DFT results

A15 trichromium silicide, yttrium incorporated on the chromium sublattice (Y_{Cr}), 1 in 24 / mBEEF / substitutional energy: 3.89 eV
TlSe-type InGaTe2 [I4/mcm], Ge substituting for Te, 1 in 16 / AM05 (remark: doubtful: it includes the strain energy of another functional's geometry) / substitutional energy: 1.61 eV
Ti2FeIr2PdAl2 [P-4m2], Ru substituting for Ir (8-fold site), 1 in 8 / r2SCAN / substitutional energy: 0.54 eV
In2Al4N5As [P3m1], Zn substituting for In (site 1 of 2), 1 in 6 / r2SCAN+SOC / substitutional energy: -0.96 eV
Ti5As2S [Pbam, #55], selenium incorporated on the sulfur sublattice (Se_{S}), 1 in 4 / r2SCAN / substitutional energy: 1.19 eV
cubic calcium metasilicate perovskite, titanium incorporated on the calcium sublattice (Ti_{Ca}), 1 in 8 / r2SCAN / substitutional energy: 3.77 eV
Ba3AlSb2O9 [P-3m1], C substituting for O (next to 2 Sb), 1 in 18 / PBEsol / substitutional energy: 6.95 eV
cubic barium fluoride [Fm-3m, #225], calcium incorporated on the barium sublattice (Ca_{Ba}), 1 in 8 / r2SCAN / substitutional energy: 0.43 eV